Simulation summary

CoCuAl [I4mm] / PET-OMat-S (machine-learned potential) / elastic constant C44 113.7 GPa / Poisson's ratio (Hill average) 0.307 / longitudinal speed of sound in a polycrystal 5.914 km/s / transverse speed of sound in a polycrystal 3.121 km/s / elastic Debye temperature 454.4 K
In3NPAs [P3m1] / PET-OMat-S (machine-learned potential) / elastic constant C44 24.39 GPa